Computed values

rearranged a-Si3N4 + F + NH system, one impact of a neutral 35 eV Ar atom, incident along the normal, aimed at a point 0.1 Å from the middle of the widest gap between the top atoms, on a line that passes 0.24 Å from H 1.7 Å below the top and 0.37 Å from N 2.5 Å below the top, slab at 0 K, depths below the host's highest atom, negative above it; r2SCAN molecular dynamics (remark: one trajectory, not a mean; a learned potential made the glass); distance between the projectile and the closest atom at time 1 fs 2.95 Å; distance between the projectile and the closest atom at time 6 fs 2.30 Å; distance between the projectile and the closest atom at time 11 fs 1.70 Å; distance between the projectile and the closest atom at time 16 fs 1.45 Å; distance between the projectile and the closest atom at time 21.5 fs 1.69 Å; distance between the projectile and the closest atom at time 22.5 fs 1.70 Å
amorphous CaMgSi2O6 with one added Ir atom, charge +3, mean over cells' lowest sites; r²SCAN (remark: a learned potential made the glass); net atomic charge of Ir from Bader analysis 1.35 e; total magnetisation 0.0 Bohr magnetons
a bilayer of GaSe-type GaInSe2 (Se-In-Ga-Se from the bottom) on SnSe2 sliding from AbC AccA to AbC BaaB stacking, sites lettered from the bottom, anions in capitals, strained to a common lattice; rev-vdW-DF2 (remark: not checked against measurements; sensitive to the choice of valence shells); interlayer binding energy (in AbC AccA stacking) 17.04 meV/Å²; E_barrier for interlayer sliding out of AbC AccA stacking 22.56 meV per unit cell; energy barrier per interface area for sliding out of AbC AccA stacking 1.738 meV Å⁻²; interlayer sliding barrier for sliding away from AbC BaaB stacking 11.75 meV per unit cell; theoretical interfacial shear strength for sliding out of AbC AccA stacking 344 MPa
aqueous oxidation of the Si-H bond of SiH2(NH2)-H (a cluster model of hydrogen-rich nitride or polysilazane) by peracetic acid, 3 further explicit waters, etchant at 1 mol/L, multistep oxidation; LC-ωPBE-D3(BJ)/SMD//B3LYP-D4 (remark: this method missed its lab check; the change with temperature is unreliable; probably overstates the barrier, as another protonated group would leave first); log10(k_Eyring/s⁻¹) per bond at 80 °C with 1 mol/L etchant 0.4
free-standing fluorite (Fm-3m) CeO2(111) slab with 5 cation layers, with 2 × (O added as a peroxide) on each face per 51 Å² cell; r2SCAN+rVV10 (remark: not checked against measurements); surface relaxation of the metal-layer spacing d_1,2 compared with the bulk crystal (first layer outermost, mean of both surfaces) 0.0 %; surface relaxation of the metal-layer spacing d_2,3 compared with the bulk crystal (first layer outermost, mean of both surfaces) 0.1 %
amorphous-phase GeSe, reaction Ge-Ge + NH3 → Ge-NH2 + H-Ge of one molecule with one Ge-Ge bond, at one 2.47 Å bond picked as typical, with the attacked Ge bonded to 2 Se and 2 Ge, and the leaving Ge to 2 Se and 2 Ge at angles of 91°, 102° and 151° to the bond; r2SCAN+rVV10 (remark: a learned potential made the glass); ZPE correction to the energy of the reactant complex (relative to the isolated molecule and pristine glass) 0.11 eV; zero-point energy correction to the transition-state energy relative to the free gas and the empty glass -0.06 eV; zero-point energy correction to the reaction energy (relative to the free gas and the empty glass) -0.04 eV
In substituting for one Mo atom at a depth of 1.7 Å in Si-terminated hexagonal MoSi2(10-11), In relaxes off the site; rev-vdW-DF2; Δz of In from the topmost clean-surface atoms (positive outward) 0.23 Å; In displacement from the ideal lattice site 1.99 Å; distance between In and the closest Si atom 2.64 Å; distance between In and the closest Mo atom 2.92 Å; partial charge on In from Bader analysis 0.37 e; maximum displacement of the host atoms 0.74 Å
InP (F-43m), cleavage on the (100) plane, cut between atomic planes 1.48 Å apart, with P outermost on one side and In on the other; r²SCAN (remark: not checked against measurements); peak tensile stress in unrelaxed cleavage 24.1 GPa; displacement jump at peak traction 0.84 Å
non-crystalline In–Ga–Zn oxide with [In]:[Ga]:[Zn] = 1:1:2, O atom (bonded to 1 In, 1 Ga and 1 Zn; 2.82 Å from the defect) at an O vacancy with one H 4.8 Å away (charge -1; as H on metal; the missing O was bonded to 1 In and 2 Zn; the metals nearest to the vacant site are In at 1.4 Å, Zn at 2.0 Å, Zn at 2.5 Å, Zn at 3.1 Å and Zn at 3.3 Å); r²SCAN (remark: not checked against measurements; a learned potential made the glass; metals trap two of the electrons, and in HSE06 such forms are almost never as stable as charge +1; without the cell's charged background, about 0.2 eV higher per unit of positive charge; with the core hole its sign may differ); initial-state O 1s core-level binding energy shift relative to the O average in the defect-free film -0.35 eV; O 1s binding energy shift in the initial-state approximation, relative to the same atom without the defect -0.50 eV
atomic Br adsorbed on Si-terminated tetragonal WSi2(112) precovered with 14.5 Si per nm², 1.24 nm² cell; optB88-vdW//rev-vdW-DF2 (remark: the same calculation in rev-vdW-DF2 missed its lab check on clean surfaces; the search may have missed a lower arrangement of the layer); adsorption energy E_ads (negative = bound) -3.30 eV; change in adsorbate binding energy from the clean surface (positive = weakened, negative = strengthened) -0.02 eV
ZnTe (F-43m), Sb on Zn's site, charge +1, no free-carrier scattering, 1e20 defects/cm³; HSE06 (partly with r2SCAN force constants) + T-matrix and Boltzmann transport (remark: the same calculation in r2SCAN missed its lab check on dopants that give free carriers; the defect's scattering is probably a little low; from a small supercell, whose images affect the defect strongly); lattice contribution to the thermal conductivity at 200 K 9.47 W/(m K); lattice contribution to the thermal conductivity at 400 K 5.55 W/(m K); lattice contribution to the thermal conductivity at 600 K 3.86 W/(m K)
monoclinic ZrO2 (P21/c), La on Zr's site next to Y on Zr's site, charge -1, spin 1/2, about C1 symmetry, nucleus: O with 1 Zr at 2.08 Å, 1 O at 2.14 Å, 1 Y at 2.17 Å and 1 La at 2.31 Å, with the most spin; r2SCAN on HSE06 geometries (remark: this charge is never the stable one); ¹⁷O nuclear quadrupole coupling e²Qq/h -8.59 MHz; Voronoi spin population of the atom 0.502 electrons